Ag2CuBrCl2 [Cmc21] | r2SCAN + SOC | energy separation of the spin-split valence bands 8 meV | linear spin-splitting coefficient for holes 0.17 eV Å | conduction-band spin splitting 0.00 meV | spin-splitting strength α in the conduction band 0.14 eV Å
KTlSeO3 [P-3m1] | r2SCAN + SOC | energy separation of the spin-split valence bands 0.00 meV | linear spin-splitting coefficient for holes 0.00 eV Å | conduction-band spin splitting 0.00 meV | spin-splitting strength α in the conduction band 0.00 eV Å
BaPtP2O7 [Pnma] | r2SCAN + SOC | energy separation of the spin-split valence bands 0.00 meV | linear spin-splitting coefficient for holes 0.00 eV Å | conduction-band spin splitting 0.00 meV | spin-splitting strength α in the conduction band 0.00 eV Å
C7H12O10PbS [P-1] | r2SCAN + SOC | energy separation of the spin-split valence bands 0.00 meV | linear spin-splitting coefficient for holes 0.00 eV Å | conduction-band spin splitting 0.00 meV | spin-splitting strength α in the conduction band 0.00 eV Å
CuGa2AsSe2 [Cmc21] | r2SCAN + SOC | energy separation of the spin-split valence bands 16 meV | conduction-band spin splitting 4 meV | spin-splitting strength α in the conduction band 0.46 eV Å
Na4BiH [C2/m] | r2SCAN + SOC | energy separation of the spin-split valence bands 0.00 meV | linear spin-splitting coefficient for holes 0.00 eV Å | conduction-band spin splitting 0.00 meV | spin-splitting strength α in the conduction band 0.00 eV Å
Ag5(BF4)F4 [I-4] | r2SCAN + SOC | energy separation of the spin-split valence bands 80 meV | linear spin-splitting coefficient for holes 0.26 eV Å | conduction-band spin splitting 0.00 meV
C16H28N10O10Zn [P-1] | r2SCAN + SOC | energy separation of the spin-split valence bands 0.00 meV | linear spin-splitting coefficient for holes 0.00 eV Å | conduction-band spin splitting 0.00 meV | spin-splitting strength α in the conduction band 0.00 eV Å